## (0001) face of low quartz (α-SiO2), terminated by geminal silanols at 9.7 per nm², Si atom (bonded to 2 Cl, and to O of the surface) of intact adsorbed SiCl2, surface coverage 0.70 nm⁻²
r2SCAN ΔSCF on r2SCAN+rVV10 geometries results
remark: its lab check passed, but had no case like this
core-level Si 2p3/2 binding energy (from the vacuum level of the adsorbate-free surface, calibrated to one measured line): 107.65 eV
core-level Si 2p3/2 binding-energy shift (relative to the substrate's own line): -1.04 eV
initial-state part of the Si 2p3/2 shift (relative to the substrate's own line): -0.85 eV
final-state (screening) part of the Si 2p3/2 shift (relative to the substrate's own line): -0.19 eV

## amorphous InGaZnO4 with 6.9 OH per nm², reaction OH* + H2S → SH* + H2O (surface group's replacement), 1.16 nm² cell
r2SCAN+rVV10 results
remark: not checked against measurements; a higher saddle may lie on the way; one patch of a glass that a learned potential made; other bonds change too; the saddle covers only a later part of the step
activation barrier (from an intermediate): 0.39 eV
transition-state energy (relative to the separated reactants): -0.57 eV
overall barrier (largest rise from any state to a later one, desorption included): 1.10 eV

## individual platinum atom adsorbed on the (110) surface of copper under an equibiaxial compressive strain of 3%
r2SCAN+rVV10 results
remark: not checked against measurements; the adatom is metastable, as it's lower once it enters or rearranges the surface
hopping diffusion barrier in the easiest direction: 0.479 eV
hopping diffusion barrier in the second easiest direction: 2.048 eV
barrier for exchange with a surface atom: 0.167 eV

## 2L-PtS2 (antiparallel, AbC AcB → AbC BaC sliding), stacking notation starts at the bottom, capitals mark anions
rev-vdW-DF2 results
remark: not checked against measurements; this method probably binds layers somewhat too strongly
interlayer binding energy: 20.73 meV/Å²
sliding barrier: 25.22 meV per unit cell
sliding barrier per area: 2.316 meV/Å²

## MoP (P-6m2), Cd on Mo's site, rich limits set by the pure elements or spontaneous vacancies, ignoring other compounds
PBEsol on r2SCAN geometries results
remark: not checked against measurements
solution energy (Mo-rich, Cd from bulk Cd): 3.82 eV
solution energy (P-rich, Cd from bulk Cd): 2.30 eV

## ferroelectric LiNbO3, Se incorporated on the O sublattice
r²SCAN results
distance from the Se atom to its nearest neighbour, O (charge +4): 1.79 Å
displacement of the Se atom from the lattice site (charge +4): 1.63 Å
distance from the Se atom to its nearest neighbour, O (charge +2): 1.85 Å
displacement of the Se atom from the lattice site (charge +2): 0.66 Å
distance from the Se atom to its nearest neighbour, Li (charge 0): 2.27 Å
displacement of the Se atom from the lattice site (charge 0): 0.38 Å

## amorphous In-Ga mixed oxide with a molar In-to-Ga ratio of 3:1, In atom (bonded to 5 O and 1 H; to 5 O without the defect; 2.26 Å from the defect) at an O vacancy holding one H (charge +1; as H on metal; the missing O was bonded to 4 In; nearest metals In at 2.2 Å, In at 2.3 Å, In at 2.3 Å, In at 2.4 Å and In at 3.6 Å)
r²SCAN results
remark: such values missed their lab check, which had only other elements; a learned potential made the glass
quadrupole coupling C_Q of ¹¹⁵In: -322 MHz
field-gradient asymmetry η: 0.78

## zinc blende GaSb (F-43m), Si incorporated on the Sb sublattice next to the Sb vacancy, q = 0
r²SCAN results
remark: such values missed their lab check, which had only other elements; one k-point can split like atoms by about 0.3 eV
initial-state Ga 2p binding-energy shift from the perfect crystal (one atom 4.1 Å from the defect's centre): 0.36 eV
initial-state Ga 2p binding-energy shift from the perfect crystal (one atom 4.4 Å from the defect's centre): -0.21 eV
initial-state Sb 3d binding-energy shift from the perfect crystal (one atom 4.8 Å from the defect's centre): -0.07 eV
initial-state Sb 3d binding-energy shift from the perfect crystal (one atom 4.9 Å from the defect's centre): 0.13 eV
initial-state Sb 3d binding-energy shift from the perfect crystal (one atom 5.5 Å from the defect's centre): 0.03 eV
initial-state Sb 3d binding-energy shift from the perfect crystal (one atom 5.6 Å from the defect's centre): -0.08 eV